LAK on r²SCAN geometries gives an O atom (bonded to 2 Ga; to 1 In and 3 Ga without the defect; 2.39 Å from the defect) at an O vacancy (charge 0; the missing O was bonded to 2 In and 2 Ga; nearest metals Ga at 1.7 Å, In at 1.8 Å, In at 2.4 Å, Ga at 2.5 Å and In at 3.3 Å) in amorphous InGaZnO4 of low density (5.53 g/cm³) (remark: such values missed their lab check; a learned potential made the glass) a C_Q(¹⁷O) of 3.73 MHz.